DFT results

crystal & symmetry & method & remark & energy of mixing from Li3TlTe3 and Li3TlSe3 in the Pm-3m structure [meV/atom] \\
\hline
Li3SeTe2Tl & P4/mmm, no. 123 & PET-MAD-S 1.6 (machine-learned potential) & doubtful: the cell and its end members may not have kept one structure & 21.12 \\